Simulation summary

| Formula | Case | Method | Remark | ¹¹⁵In quadrupolar coupling constant C_Q [MHz] | Quadrupole asymmetry parameter η |
|---|---|---|---|---|---|
| amorphous InGaZnO$_4$ cooled from the melt at 3 K/ps | In atom (bonded to 6 O at 2.09 to 2.38 Å), defect-free, melt-quenched sample 4 | r2SCAN | such values missed their lab check, which had only other elements; a learned potential made the glass | -233 | 0.81 |